Simulation summary

pristine W(110), inhibitor layer of butylphosphonic acid (bound by BuPO3H2 → PC4H10O3* + ½ H2), supercell area 1.48 nm², surface density 0.7 molecules per nm²; r2SCAN+rVV10; mean O-W bond length to the surface: 2.19 Å; mean Bader charge of the largest adsorbed fragment of a molecule: -0.74 e; dipole moment change per cell with respect to the uninhibited surface (positive end outward = positive): 0.65 e Å
amorphous WO<sub>3</sub>, OH coverage 4.1 nm⁻² (native WOx model), inhibitor layer of acetic acid (bound by AcOH + OH* → C2H3O2* + H2O), supercell area 1.46 nm², surface density 0.7 molecules per nm²; r2SCAN+rVV10 (remark: one patch of a glass that a learned potential made); mean O-W bond length to the surface: 1.96 Å; mean Bader charge of the largest adsorbed fragment of a molecule: -0.59 e; dipole moment change per cell with respect to the uninhibited surface (positive end outward = positive): 0.23 e Å